Calculated properties

An O atom (bonded to 2 In and 1 Zn; to 3 In and 1 Zn without the defect; 1.63 Å from the defect) at an O vacancy (charge 0; the missing O was bonded to 3 In and 1 Zn; nearest metals In at 2.0 Å, In at 2.1 Å, In at 2.5 Å, Zn at 2.8 Å and In at 3.0 Å) in amorphous In-Zn oxide (In:Zn = 2:1) was studied in DFT (r2SCAN) (remark: not checked against measurements; a learned potential made the glass; it may ionize in a larger cell; with the core hole its sign may differ), where its initial-state O 1s binding-energy shift (relative to its element's mean in the defect-free film) equals 0.14 eV and its initial-state O 1s binding-energy shift (relative to the same atom without the defect) equals 0.16 eV.
An O atom (bonded to 1 Ga and 2 Zn; 3.42 Å from the defect) at an O vacancy with one H 2.8 Å away (charge -1; as H on metal; the missing O was bonded to 1 Ga and 2 Zn; the metals nearest to the vacant site are Zn at 1.5 Å, Ga at 1.6 Å, Zn at 1.9 Å, Zn at 3.2 Å and Zn at 3.5 Å) in amorphous Ga-Zn oxide (Ga:Zn = 1:5) was studied in LAK on r2SCAN geometries (remark: such values missed their lab check; a learned potential made the glass; metals trap two of the electrons, and in HSE06 such forms are almost never as stable as charge +1), where its quadrupole coupling C_Q of ¹⁷O equals 3.84 MHz.
aqueous [In(C3H7NO2)(OH)(H2O)4]²⁺ (octahedral, singlet, ligand bound by 1 carboxyl O, protonated at amine N; ligand, in any protonation state: L-alaninate) was studied in ωB97M-V/SMD//B3LYP-D4 with 12 explicit outer waters (remark: a structure keeps a stray imaginary mode), where its total intrinsic atomic orbital charge on the outer waters equals 0.55 e.
a complex of a Si vacancy and 3 added H near the a-SiO₂/a-InGaZnO₄ interface (z = 1.8 Å into amorphous SiO₂, with z = 0 at interface 1) was studied in HISS (remark: one site in one model; includes a wider rearrangement of the stack; not checked against measurements), where its binding energy (positive if bound) relative to 3 free H atoms (charge +2 before and after) equals 12.61 eV, its binding energy (positive if bound) relative to 3 free H atoms (charge +1 before and after) equals 13.14 eV, its binding energy (positive if bound) relative to 3 free H atoms (charge 0 before and after) equals 13.41 eV, its binding energy (positive if bound) relative to 3 free H atoms (Fermi level at the VBM of amorphous InGaZnO4) equals 13.99 eV and its binding energy (positive if bound) relative to 3 free H atoms (Fermi level at mid-gap of amorphous InGaZnO4) equals 13.29 eV.
Within HSE06 on r2SCAN geometries, In2O3 (Ia-3) with Nb on 3.12% of the In sites (9.5×10²⁰ cm⁻³) (periodic array of neutral dopants, site beside 6 O, at the undoped r2SCAN lattice, site symmetry 2, no spin-orbit coupling) (remark: this method missed its lab check; another form is close in energy, and other methods may prefer it) is found to have a Fermi level above the valence band edge of 4.131 eV, a rise of the absorption edge of 1.571 eV, an optical effective mass of the electrons of 0.527 m_e and a unscreened plasma energy of 2.23 eV.
The reaction N-H* + Ti(NMe2)4 → N-Ti(NMe2)3* + HNMe2 (first ligand exchange) on (101̄0) face of GaN with all outermost Ga singly NH₂-terminated and all outermost N singly H-terminated (A_cell = 0.99 nm²) was studied in RPBE//r2SCAN+rVV10 (remark: r2SCAN+rVV10 missed its lab check on barriers; includes a rearrangement after desorption), where its overall barrier (largest rise from any state to a later one, desorption included) equals 2.44 eV.
Within optB88-vdW//rev-vdW-DF2, the reaction MoCp2Cl2* → MoCpCl2* + (Cp)* on Mo(110) precovered with 11.4 H per nm² (slab cell with a surface area of 1.75 nm²) (remark: the same calculation in rev-vdW-DF2 missed its lab check on clean surfaces' barriers; any barrier to entering the layer is left out; DFT didn't follow the whole path) is found to have an energy of the transition state relative to the gas-phase reactant of -1.06 eV.
Within RPBE on r2SCAN geometries, substitutional Sn on the Hf site in HfN in Fm3̄m, cubic (rich limits from the elemental reference phases or the onset of spontaneous vacancy formation, neglecting secondary compound phases) (remark: not checked against measurements) is found to have a solution energy (Hf-rich, Sn from bulk Sn) of 5.73 eV and a solution energy (N-rich, Sn from bulk Sn) of 4.97 eV.
Within G0W0@ωB97X-D3(BJ)//ωB97X-D3(BJ), gaseous Zr(SH)3 (name: tris(sulfanyl)zirconium) (remark: not checked against measurements) is found to have a binding energy of occupied level 1 (counted from the highest, with levels of like energy grouped) of 7.5 eV, a binding energy of occupied level 2 (counted from the highest, with levels of like energy grouped) of 10.2 eV, a binding energy of occupied level 3 (counted from the highest, with levels of like energy grouped) of 10.9 eV, a binding energy of occupied level 4 (counted from the highest, with levels of like energy grouped) of 11.5 eV, a binding energy of occupied level 5 (counted from the highest, with levels of like energy grouped) of 14.2 eV and a binding energy of occupied level 6 (counted from the highest, with levels of like energy grouped) of 22.0 eV.
the reaction Al(Me-amd)Cl* → AlCl* + Me-amd* on Al-terminated NiAl(100) (Me-amd: N,N'-dimethylacetamidinate) was studied in harmonic transition-state theory on RPBE//rev-vdW-DF2 (remark: a lower minimum than the products' lies just after the saddle), where its log10 of the backward rate constant in s⁻¹ (300 °C, per site at unit coverages) equals 5.8.
Within DFT (r2SCAN), a pair made of substitutional S on the O site and a Ga vacancy in monoclinic Ga₂O₃ (Ga site with 4 O neighbours at a mean 1.84 Å and O site with 3 Ga neighbours at a mean 1.87 Å, magnetic moment 0 μ_B at q = +1 and 1 μ_B at q = 0) (remark: one charge is never the lowest (negative U); the same atoms are lower as another defect; it has rearranged away from the named sites; the host also self-traps holes; from an extrapolated curve; such barriers missed their lab check, and real ones can be far lower) is found to have a Marcus capture barrier (hole capture at charge 0) of 0.03 eV.
N substituting for O, with H added, near the a-Al₂O₃/a-InGaZn₄O₇ interface (z = 0.3 Å into amorphous Al₂O₃, with z = 0 at interface 1) was studied in HISS (remark: one site in one model; includes a wider rearrangement of the stack; an unsure charge correction; not checked against measurements), where its binding energy (positive if bound) relative to a free H atom (charge +5 before and after) equals 3.68 eV, its binding energy (positive if bound) relative to a free H atom (charge +4 before and after) equals 3.68 eV and its binding energy (positive if bound) relative to a free H atom (Fermi level at the VBM of amorphous InGaZn4O7) equals 5.12 eV.